Computed values

According to r²SCAN on HSE06 geometries, Be on C's site next to a vacancy of C in C (space group Fd-3m) (charge -1, spin 1/2, about Cs symmetry, nucleus: C with 4 C at 1.53 to 1.54 Å, 2.43 Å from the atom with the most spin, mean of 2 alike) has a site spin magnetisation (Voronoi-cell integration) of 0.033 electrons.